r²SCAN+rVV10 predicts that Sn2SbO6 (space group P-1, #2) (no spin) has a formation energy of -1.80 eV per atom.